First-principles data

HCOO adsorbed on the (211) face of rhodium with an existing adlayer of 1.7 EtCp/nm², 1.78 nm² cell / rev-vdW-DF2 / shortest O-Rh distance (adsorbate O, surface Rh) 2.09 Å / longest oxygen-carbon bond length in the adsorbate 1.27 Å / d(C–H) in the adsorbate 1.11 Å